We ran r2SCAN+rVV10 on the monoclinic polymorph of Hf$_{0.5}$Zr$_{0.5}$O$_{2}$ (space group P21/c) (polar-phase (011) in-plane lattice, ε$_{∥}$ = -1%, this phase in its lowest-energy epitaxial orientation, single quasirandom Hf$_{16}$Zr$_{16}$O$_{64}$ supercell) and found that its mean bond length of Hf is 2.131 Å and its mean bond length of Zr is 2.144 Å.